Computed values

* scandium zirconium ruthenium silicide Sc2ZrRu5Si2 (P4/mbm): r2SCAN mean imaginary dielectric constant ε₂ due to interband transitions at wavelengths of 800 to 2500 nm 19
* Ag6Ge2O7 (P21): r2SCAN shifted to the HSE06 gap calculated absorption onset energy minus bandgap 0.62 eV, direct optical absorption onset E_onset at 10 μm⁻¹ 2.83 eV, linear absorption coefficient (direct transitions, 589 nm) 2.6 per μm, theoretical maximum power conversion efficiency of a 0.5 μm thick solar cell from direct absorption 17.9 %
* Ti-Fe-Zn compound Ti6Fe5Zn (Immm): r2SCAN site-projected magnetic moment of Zn -0.07 μ_B
* Rb5OIBr2 (Immm): r2SCAN+rVV10 shifted to the HSE06 gap n(0) 1.64, high-frequency dielectric constant 2.69, real part of the complex refractive index at 589 nm 1.68, optical birefringence (λ → ∞) 0.016, 589 nm birefringence 0.010, direct optical absorption onset E_onset at 1 μm⁻¹ 2.89 eV
* rubidium sodium silver arsenide RbNa2Ag3As2 (R-3m): r2SCAN + SOC hole-band spin splitting 0.00 meV, linear-in-k valence-band spin-splitting parameter 0.00 eV Å, energy separation of the spin-split conduction bands 0.00 meV, conduction band spin splitting parameter αc 0.00 eV Å
* Zr2IrPt5 (Pbam): r2SCAN NN Zr–Ir separation 2.80 Å, NN Zr–Pt separation 2.80 Å, minimum Pt–Pt interatomic distance 2.82 Å
* Y2MgPdO6 (R-3): r2SCAN ⟨V_Bader⟩(Y) 12.7 Å3, ⟨V_Bader⟩(Mg) 4.4 Å3, ⟨V_Bader⟩(Pd) 10.3 Å3, ⟨V_Bader⟩(O) 12.5 Å3
* La-Y-Mg compound La3YMg4 (P4/mmm): r2SCAN ⟨V_Bader⟩(La) 32.8 Å3, ⟨V_Bader⟩(Y) 24.7 Å3, ⟨V_Bader⟩(Mg) 30.2 Å3
* Tl3Ge2Br2Cl5 (I4/mmm): HSE06 calculated Eg (direct) 1.72 eV, calculated band gap with SOC 1.65 eV, calculated minimum direct band gap with spin-orbit coupling 1.65 eV
* Y8SnAs3Te4 (R-3m): r2SCAN+rVV10 volume per atom 27 A^3/atom
* ZrGeTe4 (Cmc2_1): r2SCAN + SOC hole-band spin splitting 15 meV, linear-in-k valence-band spin-splitting parameter 0.37 eV Å, energy separation of the spin-split conduction bands 3 meV
* SrRh6GeSb3 (P-6m2): r2SCAN bulk modulus B0 160 GPa
* CsEu(SeO4)2 (R-3): r2SCAN ⟨V_Bader⟩(Cs) 37.8 Å3, ⟨V_Bader⟩(Eu) 15.7 Å3, ⟨V_Bader⟩(Se) 8.5 Å3, ⟨V_Bader⟩(O) 18.5 Å3
* yttrium copper cobalt oxide YCu3Co4O12 (Im-3): r2SCAN+U Pugh's ratio B/G 1.82, speed of longitudinal sound waves 8.10 km/s, sound velocity vT (shear mode) 4.56 km/s, mean acoustic wave velocity 5.07 km/s, Debye temperature TD 729 K, κ_min 2.2 W m-1 K-1
* Y2Mo2Si2C (C2/m): r2SCAN ρ × λ (worst axis) 55.0 ×10⁻¹⁶ Ω m²
* Y-Ag-Sn compound Y2Ag2Sn3 (Cmcm): r2SCAN ratio of absorption cross-section to particle volume for a small sphere suspended in water at wavelengths of 400 to 700 nm 12 μm²/μm³, ratio of absorption cross-section to particle volume for a small sphere suspended in water at wavelengths of 700 to 1350 nm 4.8 μm²/μm³
* Mg-Hf-Zr-Ir compound MgHf2ZrIr4 (R-3m): r2SCAN spontaneous magnetization 0.12 T, spin polarisation at the Fermi level -10 %
* C5H7ClN2O3S (P2_1/c): r2SCAN+rVV10 shifted to the HSE06 gap nb(589 nm) 1.62, refractive index n for 589 nm light polarised at 32° to the c axis 1.72, real part of the refractive index at 589 nm with the electric field 40° off the a axis 1.86
* Sc-Mg-Co compound Sc2MgCo2 (P4/m): r2SCAN magnetic moment per atom 0.2 Bohr magnetons per atom
* Rb3GdBr2Cl4 (C2): r2SCAN+rVV10 volume per atom 40 A^3/atom
* Rb2TaSCl5 (I4mm): r2SCAN+rVV10 shifted to the HSE06 gap n(0) 1.92, high-frequency dielectric constant 3.70, real part of the complex refractive index at 589 nm 1.99, optical birefringence (λ → ∞) 0.162, 589 nm birefringence 0.209, Abbe coefficient 17
* erbium rhodium silicide ErRh3Si2 (P6/mmm): r2SCAN NN Rh–Si separation 2.41 Å, NN Er–Si separation 3.16 Å
* Ti-Mo-Ir compound Ti3Mo2Ir (Cmmm), Ir-193 Mossbauer data: r2SCAN Ir isomer shift relative to Ir metal 1.45 mm/s
* Na-Eu-Sn compound Na10EuSn12 (I-43m): r2SCAN E_f -0.3 eV per atom
* calcium platinum gold germanide Ca2PtAu3Ge4 (P-4m2): r2SCAN E_f -0.5 eV per atom
* calcium cobalt nitride CaCoN (P4_2/mmc): r2SCAN Co 3d PDOS per atom integrated over occupied states 7.7, Co 3d-band center vs. VBM (occupied states) -2.13 eV, N 2p PDOS per atom integrated over occupied states 4.6, N 2p-band center vs. VBM (occupied states) -4.16 eV
* Hf-Pd-Zn compound Hf2PdZn (P4/mmm): r2SCAN density of states at the Fermi energy 0.77 per eV per atom
* titanium palladium antimonide TiPd9Sb2 (P4/mmm): r2SCAN reflectivity (450 nm) 59 %, reflectivity (550 nm) 62 %, reflectivity (633 nm) 62 %, reflectivity (650 nm) 61 %
* AcBiV2O8 (I-4m2): r2SCAN Bi 6s PDOS per atom integrated over occupied states 1.8, Bi 6s-band center vs. VBM (occupied states) -7.59 eV, Bi 6p PDOS per atom integrated over occupied states 1.1, Bi 6p-band center vs. VBM (occupied states) -3.49 eV, Ac 6d PDOS per atom integrated over occupied states 1.0, Ac 6d-band center vs. VBM (occupied states) -2.33 eV
* cesium copper manganese iodide Cs2CuMnI6 (I4/mmm): r2SCAN+U+rVV10 magnetic moment per atom 0.4 Bohr magnetons per atom
* copper indium oxide Cu2InO4 (I4_1/a): r2SCAN C16 19.9 GPa
* Y-Ni-Al compound Y2Ni2Al3 (C2/m): r2SCAN shear elastic modulus 53.7 GPa, elastic modulus (E) 136 GPa, transverse contraction ratio 0.27, volumetric mass density 4.97 g/cc, bulk modulus 96.8 GPa, universal anisotropy index (5G_V/GR + KV/KR − 6) 0.73